Task: estimate the r2SCAN+rVV10 result for a surface Si atom (bonded to 3 Si, and to Mg of the adsorbate; 0.1 Å below the adsorbate-free surface's top heavy atom; one of 2 alike) beside the adsorbed product of the step MgCp2 → Mg(C5H5)* + C5H5* on p(2×2) asymmetric-dimer reconstruction of clean Si(100) (at a coverage of 0.85/nm²) (remark: the product may have lower forms).
Answer: Si-Si bond length (min) 2.37 angstrom, length of the longest silicon–silicon bond 2.41 angstrom and Si–Mg bond length to the adsorbate 2.73 angstrom